With PET-OMat-S (machine-learned potential), we obtain for Rb2SnCl2I4 in C2/m (remark: without LO-TO splitting) a highest-frequency Γ mode without LO–TO splitting of 251 cm^-1.

Calculations on CuAgCoBr4 in I-4 (+1.5% uniaxial strain along [110]) with HSE06 yield a computed VBM–CBM gap of 3.08 eV.

With r2SCAN+SOC, we obtain for HfTiC2 in Pmmn, orthorhombic an E_f of -1.04 eV atom⁻¹.

Calculations on Y2Ag2TeSe3 in Cm, monoclinic with PBEsol yield a m_e* of 0.35 mₑ.

Calculations on BeInAlSeS3 in P1, triclinic with r2SCAN (remark: doubtful) yield a hole effective mass (harmonic mean over directions) of 1.667 mₑ.

Calculations on dicobalt silicide in Fm-3m, cubic ((001) plane strained biaxially by -1%) with r2SCAN+rVV10 yield a magnetic moment of 0.25 μB per atom.

Calculations on AuSeCl in P-1 with optPBE-vdW yield a G_H of 7.78 GPa, a Hill Young's modulus E_H of 20.41 GPa and a Poisson's ratio ν_H in the Hill approximation of 0.311.

Calculations on TlCd2BO3BrCl in R3, rhombohedral with PBEsol yield a bulk elastic modulus of 26 GPa.